Simulation summary

r2SCAN+U predicts that KMn2(PO4)3 (R-3c) has a net spin moment of 0.00 μB per atom.
r2SCAN+rVV10 gives Sc18Sb4N17 (P-3m1, No. 164) a net spin moment of 0.00 μB per atom.
r²SCAN predicts that RuTbAsO (P4/nmm, No. 129) (remark: 4f moments left out) has a net spin moment of 0.00 μB per atom.
r²SCAN gives TaZnN2 (R3m, No. 160) (remark: the magnetic order is undecided) a net spin moment of 0.18 μB per atom.
r²SCAN gives Ti8YbO6 (C2/m, No. 12) (remark: the magnetic order is undecided) a net spin moment of 0.00 μB per atom.
r²SCAN predicts that Sr2Ba4C9 (C2/m, No. 12) has a net spin moment of 0.00 μB per atom.
r²SCAN gives Cu2NiSr3 (C2/m, No. 12) a net spin moment of 0.00 μB per atom.
r²SCAN predicts that Ga4Sc2O9 (P-3c1, No. 165) has a net spin moment of 0.00 μB per atom.
r²SCAN gives PrUP2 (P4/mmm) (remark: 4f moments left out) a net spin moment of 0.67 μB per atom.
r2SCAN+U predicts that AlNi15Y16O55F (R3m, No. 160) has a net spin moment of 0.00 μB per atom.
r²SCAN predicts that TaMnGa4Al2 (P4/nmm) has a net spin moment of 0.00 μB per atom.
r²SCAN gives Ni3Ge2 (Cmcm, No. 63) a net spin moment of 0.00 μB per atom.